{"formula": "substrate-free HfO2 film 8 cation layers thick, cut parallel to the (111) plane of the monoclinic P21/c crystal", "case": "in-plane lattice constants optimized, areas taken before relaxation, unpassivated", "xc": "r2SCAN on r2SCAN+rVV10 geometries", "remark": "not checked against measurements", "surface energy per unit area (mean of both faces) [J m⁻²]": 1.5, "total energy relative to the bulk m-phase (P21/c) [meV per cation]": 276.8, "absolute value of the vacuum-level discontinuity across the film [eV]": 0.00}
{"formula": "a free-standing (100) film of 5 cation layers cut from polar orthorhombic (Pca21) ZrO2", "case": "polar axis c, bare", "xc": "one-shot HSE06 on r2SCAN+rVV10 orbitals and geometries", "remark": "not checked against measurements; it may have no barrier to the lower form; only metastable", "surface energy per unit area (mean of both faces) [J m⁻²]": 1.4, "total energy relative to the bulk m-phase (P21/c) [meV per cation]": 499.4}